Computed values

[PW6B95-D3(BJ)//ωB97X-D3(BJ)] pre-reactive complex for the protonolysis reaction SiH2IOH + H2O → SiH2(OH)2 + HI in the gas phase, multiplicity = 1 (remark: not checked against measurements): enthalpy at 298 K relative to the separated reactants = -27.6 kJ/mol
[PW6B95-D3(BJ)//ωB97X-D3(BJ)] pre-reactive complex for the protonolysis reaction Al(C2H5)3 + CH3SH → Al(C2H5)2(CH3S) + C2H6 in the gas phase, multiplicity = 1 (remark: not checked against measurements): enthalpy at 298 K relative to the separated reactants = -63.3 kJ/mol
[PW6B95-D3(BJ)//ωB97X-D3(BJ)] intermediate minimum on the potential energy surface for the gas-phase oxidative addition W(CO)5 + PH3 → WH(PH2)(CO)5, spin multiplicity 1, containing both the breaking and the forming bonds (remark: not checked against measurements): enthalpy at 298 K relative to the separated reactants = -72.9 kJ/mol
[ωB97M-V//ωB97X-D3(BJ)] reaction intermediate of Nb(CH3)Cl4 + Al(CH3)3 → Nb(CH3)2Cl3 + Al(CH3)2Cl (ligand exchange, gas phase), spin multiplicity 1, containing both the breaking and the forming bonds (remark: not checked against measurements): enthalpy at 298 K relative to the separated reactants = -52.8 kJ/mol
[ωB97M-V//ωB97X-D3(BJ)] YCl3···SiH3N(CH3)2 reactant complex on the gas-phase ligand-exchange pathway to Y(N(CH3)2)Cl2 + SiH3Cl, multiplicity = 1 (remark: not checked against measurements): enthalpy at 298 K relative to the separated reactants = -142.0 kJ/mol
[ωB97M-V//ωB97X-D3(BJ)] reactant complex of the gas-phase oxidative addition Ir(MeCp) + H2S → IrH(MeCp)(SH), S = 1 (remark: not checked against measurements; strong spin-orbit coupling is left out): enthalpy at 298 K relative to the separated reactants = -159.4 kJ/mol
[PW6B95-D3(BJ)//ωB97X-D3(BJ)] intermediate of the gas-phase ligand exchange AlH(CH3)2 + Al(N(CH3)2)3 → AlH(N(CH3)2)(CH3) + Al(N(CH3)2)2(CH3), spin multiplicity 1, containing both the breaking and the forming bonds (remark: not checked against measurements): enthalpy at 298 K relative to the separated reactants = -149.6 kJ/mol
[ωB97M-V//ωB97X-D3(BJ)] pre-reactive complex for the protonolysis reaction HfI4 + H2O2 → Hf(OOH)I3 + HI in the gas phase, multiplicity = 1 (remark: not checked against measurements): enthalpy at 298 K relative to the separated reactants = -59.2 kJ/mol
[ωB97M-V//ωB97X-D3(BJ)] GaF3···(CH3)2NNH2 reactant complex on the gas-phase protonolysis pathway to Ga(CH3N(CH3)NH)F2 + HF, multiplicity = 1 (remark: not checked against measurements): enthalpy at 298 K relative to the separated reactants = -178.8 kJ/mol
[PBE0-D3(BJ)//ωB97X-D3(BJ)] reaction intermediate of RuCl4 + AlI3 → RuCl3I + AlClI2 (ligand exchange, gas phase), spin multiplicity 1, containing both the breaking and the forming bonds (remark: not checked against measurements; a ground state's spin is unsure; spin-contaminated): enthalpy at 298 K relative to the separated reactants = -105.5 kJ/mol
[r²SCAN-D4//ωB97X-D3(BJ)] product-side complex on the gas-phase ligand-exchange pathway from WO(CH3)3F + Al(CH3)3 to WO(CH3)4 + Al(CH3)2F, multiplicity = 1 (remark: not checked against measurements): enthalpy at 298 K relative to the separated reactants = -126.2 kJ/mol
[r²SCAN-D4//ωB97X-D3(BJ)] intermediate of the gas-phase oxidative addition Rh(EtCp)(CO) + CH4 → RhH(EtCp)(CH3)(CO), spin multiplicity 1, containing both the breaking and the forming bonds (remark: not checked against measurements): enthalpy at 298 K relative to the separated reactants = -51.2 kJ/mol
[ωB97M-V//ωB97X-D3(BJ)] pre-reactive complex for the protonolysis reaction Al(CH3)Cl2 + HCl → AlCl3 + CH4 in the gas phase, multiplicity = 1 (remark: not checked against measurements): enthalpy at 298 K relative to the separated reactants = -30.1 kJ/mol
[PW6B95-D3(BJ)//ωB97X-D3(BJ)] pre-reactive complex for the protonolysis reaction W(CH3)4(OH)2 + H2O → W(CH3)3(OH)3 + CH4 in the gas phase, multiplicity = 1 (remark: not checked against measurements): enthalpy at 298 K relative to the separated reactants = -21.8 kJ/mol
[ωB97M-V//ωB97X-D3(BJ)] the product complex of the gas-phase protolysis Ti(N(CH3)2)4 + CH3CH(CH3)OH → Ti(CH3CH(CH3)O)(N(CH3)2)3 + HN(CH3)2, singlet (remark: not checked against measurements): enthalpy at 298 K relative to the separated reactants = -108.3 kJ/mol
[PBE0-D3(BJ)//ωB97X-D3(BJ)] intermediate of the gas-phase ligand exchange ScCp2Cl + AlCl3 → ScCpCl2 + AlCpCl2, spin multiplicity 1, containing both the breaking and the forming bonds (remark: not checked against measurements): enthalpy at 298 K relative to the separated reactants = -85.6 kJ/mol
[PBE0-D3(BJ)//ωB97X-D3(BJ)] reactant complex of the gas-phase oxidative addition Rh(Me-amd)(CO)2 + SiH2Cl2 → Rh(Me-amd)(SiH2Cl)Cl(CO)2, singlet; Me-amd: N,N'-dimethylacetamidinate (remark: not checked against measurements): enthalpy at 298 K relative to the separated reactants = -27.0 kJ/mol
[r²SCAN-D4//ωB97X-D3(BJ)] the reactant complex of the gas-phase protolysis Ti(CH3)Cl3 + HN(CH3)2 → Ti(N(CH3)2)Cl3 + CH4, singlet (remark: not checked against measurements): enthalpy at 298 K relative to the separated reactants = -67.9 kJ/mol
[PW6B95-D3(BJ)//ωB97X-D3(BJ)] pre-reaction complex of the gas-phase ligand exchange NbH2Cl3 + AlH3 → NbH3Cl2 + AlH2Cl, multiplicity = 1 (remark: not checked against measurements): enthalpy at 298 K relative to the separated reactants = -143.1 kJ/mol
[PW6B95-D3(BJ)//ωB97X-D3(BJ)] pre-reactive complex for the protonolysis reaction Ta(CH3)3Cl2 + PH3 → Ta(CH3)2(PH2)Cl2 + CH4 in the gas phase, multiplicity = 1 (remark: not checked against measurements): enthalpy at 298 K relative to the separated reactants = -5.1 kJ/mol
[PW6B95-D3(BJ)//ωB97X-D3(BJ)] pre-reaction complex of the gas-phase ligand exchange AlH2Cl + BH3 → AlH3 + BH2Cl, multiplicity = 1 (remark: not checked against measurements): enthalpy at 298 K relative to the separated reactants = -168.4 kJ/mol
[r²SCAN-D4//ωB97X-D3(BJ)] gas-phase pre-insertion complex of TaI5 and SiHCl leading to Ta(SiHClI)I4, multiplicity = 1 (remark: not checked against measurements): enthalpy at 298 K relative to the separated reactants = -120.3 kJ/mol
[r²SCAN-D4//ωB97X-D3(BJ)] pre-reactive complex for the protonolysis reaction WOCl4 + CH3CH2OH → WO(CH3CH2O)Cl3 + HCl in the gas phase, multiplicity = 1 (remark: not checked against measurements): enthalpy at 298 K relative to the separated reactants = -72.7 kJ/mol
[ωB97M-V//ωB97X-D3(BJ)] product complex of the gas-phase ligand exchange Mo(CH2CHCH2)Cp(CO)2 + SiH2I2 → MoCpI(CO)2 + SiH2ICH2CHCH2, multiplicity = 1 (remark: not checked against measurements): enthalpy at 298 K relative to the separated reactants = -26.4 kJ/mol